Calculated properties

Within PBEsol, CaThH$_{4}$ (P4/mmm) is found to have an intrinsic resistivity at 300 K of 15.8 μΩ cm. Nb$_{2}$GaSb$_{3}$ (P$\bar{4}$m2) was studied in PBEsol, where its intrinsic resistivity at 300 K equals 48.5 μΩ cm. YMgSn (I4/mmm) was studied in PBEsol, where its intrinsic resistivity at 300 K equals 22.3 μΩ cm. ThZn4 (I4/mmm) was studied in r²SCAN, where its intrinsic resistivity at 300 K equals 19.9 μΩ cm. Within r²SCAN, Li$_{4}$RhH$_{4}$ (I4/m) is found to have an intrinsic resistivity at 300 K of 15.8 μΩ cm. YCoC$_{2}$ (Amm2) was studied in PBEsol, where its intrinsic resistivity at 300 K equals 47.0 μΩ cm. Within PBEsol, KBa$_{2}$Ge$_{2}$Cl (Cmmm) is found to have an intrinsic resistivity at 300 K of 68.2 μΩ cm. Sn4Sb3 (R-3m) was studied in r²SCAN, where its intrinsic resistivity at 300 K equals 17.9 μΩ cm. Within PBEsol, ScTi$_{2}$N$_{3}$ (P$\bar{3}$m1) is found to have an intrinsic resistivity at 300 K of 21.2 μΩ cm. Within r²SCAN, RbPd$_{2}$Sb$_{2}$ (C2/m) is found to have an intrinsic resistivity at 300 K of 52.4 μΩ cm. LiMgIn$_{2}$ (P4/mmm) was studied in r²SCAN, where its intrinsic resistivity at 300 K equals 6.7 μΩ cm. LaCuGe$_{2}$ (Cmcm) was studied in PBEsol, where its intrinsic resistivity at 300 K equals 35.3 μΩ cm.